crystal  symmetry  case  observed  functional  remark  result
Sc3NiC4  Immm, #71  -  -  r²SCAN  -  crystal elongation from the Wulff construction 1.08; ECS flatness 1.16; dominant facet family's share of the equilibrium crystal shape (ECS) area 78 %; average surface energy of the equilibrium crystal shape 1.651 J/m2; formation energy ΔE_f for a 5 nm crystallite -0.389 eV per atom; Wadell sphericity of the Wulff polyhedron 0.90
Cd4TeSe3  P-43m, #215  (2 1 0) face  -  the study of adsorption in HSE06 (starting from r²SCAN+rVV10's structures)  -  HSE06 adsorption energy of CO -0.19 eV
Pt2Te3  R-3m, #166  (0001) face, sites: 1  -  RPA, on RPBE's structures  -  O adsorption energy (RPA) 2.49 eV
fcc elemental iron  Fm-3m, #225  -  Fe (fcc, Fm-3m): saturation moment per atom = 2.5 μB (film, metastable fcc, epitaxial, high-spin, lattice constant 3.65 A)  r²SCAN  -  total magnetic moment per atom 2.82 μB/atom
Ta2Ru  I4/mmm, #139  -  -  r²SCAN  -  mean atomic volume 16.5 A^3/atom
K2ZnO2  Ibam  -  -  r²SCAN  -  hole polaron level depth (ε_pol − E_VBM) 1.19 eV; energy gain upon hole self-trapping 0.467 eV
MoTc2B  Cmcm  (011) surface  -  r²SCAN  -  specific surface energy 3.28 J/m2
CsDySiS4  P212121  -  -  r²SCAN  4f moments left out  total magnetic moment per atom 0.00 μB/atom
Na2CdGeS4  I-4, #82  -  -  HSE  -  heat of formation -0.89 eV per atom
Sm2CuMnO6  P21/c, #14  -  -  HSE  -  heat of formation -2.49 eV per atom
Cs2NiO2  I4/mmm  (101) surface  -  r²SCAN+U+rVV10  -  specific surface energy 0.38 J/m2
Mg2Al2Po5  P-3m1, #164  -  -  HSE  -  calculated minimum direct band gap 0.26 eV